With harmonic transition-state theory on optB88-vdW//rev-vdW-DF2, we obtain for the dissociation of adsorbed HCOOH into adsorbed HCOO and H on PF3-precovered Ir(111) (2.9 PF3 per nm²) (1.03 nm² surface supercell) (remark: the same calculation in rev-vdW-DF2 missed its lab check on clean surfaces' barriers; any barrier to entering the layer is left out) a log10 of the reactive sticking probability at 300 °C, assuming no blocking by the layer of -0.1.
Calculations on the reaction Rh(EtCp)(cod)* → Rh(cyclo[C(CHCH3)CHCHCHCH])(cod)* + H* on Rh(211) precovered with 11.2 H per nm² (1.78 nm² cell, cod: 1,5-cyclooctadiene) with harmonic transition-state theory on rev-vdW-DF2 (remark: this method missed its lab check on clean surfaces' barriers; may be too fast, as any rise to the separated fragments isn't counted) yield a log10 of the reactive sticking probability at 300 °C, assuming no blocking by the layer of 0.0.
Calculations on the surface reaction Si3H8* → SiH3SiHSiH3* + H* on silicon-terminated Mo3Si(110) precovered with 3.0 CO/nm² (1.35 nm² surface supercell) with harmonic transition-state theory on rev-vdW-DF2 (remark: this method missed its lab check on clean surfaces' barriers) yield a log10 of the reactive sticking probability at 300 °C, assuming no blocking by the layer of 0.0.
With harmonic transition-state theory on RPBE//rev-vdW-DF2, we obtain for dissociation of adsorbed MoO2Br2 into MoOBr2* and O* on Si-terminated MoSi2(112) (tetragonal phase) bearing 4.0 N(CH3)2 per nm² (1.24 nm² surface supercell) (remark: the surface itself rearranges; any barrier to entering the layer is left out; may be too fast, as any rise to the separated fragments isn't counted) a log10 of the reactive sticking probability at 300 °C, assuming no blocking by the layer of -11.2.